DFT results

Formula; Space group; System; expt.; Method; Remark; Magnetic moment [μ_B/atom]
Mn4FeNiB4; C2/m; -; -; PBEsol; doubtful; 0.77
Rh4Ni4Zn5C4; #65; -; -; PBE; -; 0.00
Fe2CoPt3Ni2; #25; -; -; LDA; -; 1.28
BaPbRu2O6; #123; -; -; PBE; doubtful; 0.37
orthorhombic lanthanum vanadium trioxide; -; +0.5% biaxial strain in the (001) plane; -; PBEsol; -; 0.40
La2FeAlO6; #123; -; -; PBE; -; 0.25
BaLaFe2O6; #155; -; -; PBE; -; 0.68
CoNi; #129; -; Co0.5Ni0.5 (alloy, Fm-3m): saturation moment per atom = 1.14 μB; revTPSS; -; 1.15